Q: What does r2SCAN give for pyrite-type rhodium diselenide in Pa3̄?
A: The reflectance (450 nm) is 48 %, the reflectance (550 nm) is 46 %, the reflectance (633 nm) is 34 % and the reflectance (650 nm) is 31 %.

Q: What does r2SCAN give for orthorhombic Pd₂LaCa₃ in Pmc2₁?
A: The reflectance (450 nm) is 38 %, the reflectance (550 nm) is 52 %, the reflectance (633 nm) is 64 % and the reflectance (650 nm) is 65 %.